Computed values

| Crystal | Symmetry | Functional | Formation energy [eV/atom] | experimental value |
|---|---|---|---|---|
| GaSCl | Pca21 | r²SCAN+rVV10 | -1.09 | - |
| NaAlO2 | Pna21 | r²SCAN | -2.83 | formation enthalpy -1137.3 kJ/mol (298 K) |